crystal, system, theory, remark, energy of the final state relative to the neutral site alone and a free H atom [eV]
vacant O site near the interface of orthorhombic-phase Hf0.5Zr0.5O2(100) on amorphous SiO2, "1.8 Å into the amorphous SiO2 from interface 1, total charge 0, reaction: Si-Si + a free H atom → Si• + H-Si, or a bridge of H", HISS, one path at one site in one model; an end point may not be fully relaxed; may include a change elsewhere in the stack; the path dips below its end; not checked against measurements, -0.39
O vacancy near the interface of the (001) face of monoclinic HfO2 on amorphous SiO2, "2.2 Å into the amorphous SiO2 from interface 1, total charge 0, reaction: among the atoms of Si-Si + a free H atom, a step that breaks Si-Si and Si-O and forms Si-H", r²SCAN, one path at one site in one model; not checked against measurements, -1.39